Simulation summary

1. K2ThOs4Si2P2 (I4/mmm): DFT (r2SCAN) cell volume per atom 19.6 Å3/atom
2. tetragonal Li16 O9 (I4/mmm): hybrid DFT (HSE06) theoretical bandgap energy 5.28 eV
3. Sr3Hf4N7 (P21/m): DFT (r2SCAN) net magnetic moment μ 0.00 μB/atom
4. SbBO3 (P21/c): DFT (r2SCAN) G 17 GPa, Young's modulus of elasticity 41 GPa
5. hexagonal TaGa<sub>3</sub> intermetallic (P6/mmm): DFT (r2SCAN) bulk modulus 140 GPa
6. orthorhombic potassium hafnium niobium nitride KHf<sub>4</sub>Nb<sub>2</sub>N<sub>9</sub> (Cmcm), point defect He<sub>i</sub>: DFT (r2SCAN) binding energy (BE) of one additional He atom -0.04 eV, partial atomic volume of a single added He atom 1.8 Å3, change in total magnetization of the cell upon insertion of one He atom 0.00 Bohr magnetons
7. monoclinic S5 Sc6 Si1 (C2/m): DFT (r2SCAN) G 62 GPa, Young's modulus of elasticity 154 GPa
8. orthorhombic C2 Hf3 N3 Sc1 Zr1 (Cmmm): DFT (r2SCAN) formation enthalpy -1.70 eV/atom
9. tetragonal actinium nickel carbide AcNiC<sub>2</sub> (P4<sub>1</sub>): DFT (r2SCAN) formation enthalpy -0.20 eV/atom
10. tetragonal Ta<sub>4</sub>MoFe intermetallic (P4/mmm), (103) slab: DFT (r2SCAN) surface energy γ 2.73 J/m²
11. trigonal As8 Bi14 S12 Sn1 Tc1 (P3m1): r²SCAN+rVV10 G 26 GPa, Young's modulus of elasticity 64 GPa
12. hexagonal tantalum niobium nitride Ta<sub>7</sub>Nb<sub>12</sub>N<sub>20</sub> (P-6m2): DFT (r2SCAN) formation enthalpy -1.27 eV/atom
13. KYO2 (P63/mmc): the study of doping limits (r²SCAN, against HSE06's band edges) p-type doping limit relative to the valence band maximum 0.49 eV, upper limit of the Fermi level under n-type doping, measured down from the CBM 1.18 eV
14. triclinic chromium platinum nitride Cr<sub>3</sub>PtN (P-1): DFT (r2SCAN) formation enthalpy -0.30 eV/atom
15. orthorhombic MnNi intermetallic (Imma): DFT (r2SCAN) maximum local magnetic moment 3.76 Bohr magnetons, J<sub>s</sub> 0.00 T, magnitude of the spin polarisation P at the Fermi energy 0.00 %, FM stabilisation energy against the most favourable competing order -10 meV per magnetic atom
16. trigonal calcium magnesium tungsten nitride CaMgW<sub>2</sub>N<sub>4</sub> (P-3m1), (0001) slab: r²SCAN+rVV10 ionization potential (IP) 3.37 eV
17. orthorhombic cobalt nickel boride CoNi<sub>2</sub>B (Pnma), (121) slab: DFT (r2SCAN) surface energy γ 2.51 J/m²
18. monoclinic Rh<sub>3</sub>Bi<sub>2</sub> intermetallic (C2/m): r²SCAN+rVV10 (remark: the magnetic order is undecided) maximum local magnetic moment 0.53 Bohr magnetons, J<sub>s</sub> 0.00 T, magnitude of the spin polarisation P at the Fermi energy 0.00 %
19. tetragonal titanium cadmium aluminum arsenide TiCdAl<sub>2</sub>As<sub>4</sub> (I-4): DFT (r2SCAN) density ρ 4.38 g cm⁻³, decomposition energy (negative if stable) 151 meV/atom, E<sub>coh</sub> per atom 3.52 eV/atom
20. Cu2Si2S5 (Cmc21), (100) surface, against: water: r²SCAN+rVV10 VBM depth below vacuum (semi-local functional) 5.20 eV, electron affinity at the semilocal level 3.39 eV
21. monoclinic gallium aluminum oxide Ga<sub>3</sub>AlO<sub>6</sub> (Cm), point defect H<sub>i</sub>: the study of a defect (r²SCAN, against HSE06's band edges) defect formation enthalpy at mid-gap E<sub>F</sub> under the growth conditions most favourable to the defect 0.28 eV
22. triclinic Fe<sub>5</sub>Pd<sub>3</sub> intermetallic (P-1): DFT (r2SCAN) net magnetic moment μ 1.97 μB/atom
23. monoclinic F1 La1 Mg1 O4 Si1 (C2/c): r²SCAN+rVV10 net magnetic moment μ 0.00 μB/atom
24. Na16Hg3Te8 (R3m): r²SCAN+rVV10 density ρ 3.95 g cm⁻³, decomposition energy (negative if stable) 24 meV/atom, E<sub>coh</sub> per atom 2.45 eV/atom, density of states at the Fermi level 0.02 per eV per atom